Calculated properties

Within DFT-r2SCAN, S at the Σ11 (332)[11̄0] symmetric tilt grain boundary of fcc Cu (solute replacing Cu at 2.4 Å from the GB plane, coverage of 1 atom per 1.20 nm²) (remark: this method missed its lab check) is found to have a segregation energy from a substitutional site in bulk Cu (negative if bound) of -0.46 eV.

Within B2GP-PLYP-D3(BJ)//ωB97X-D3(BJ), the gas-phase dissociative ionization e⁻ + RuCl2(CO)3 → RuCl2(CO)2 + CO⁺ + 2 e⁻ (remark: not checked against measurements) is found to have a thermochemical threshold energy at 0 K of 15.47 eV.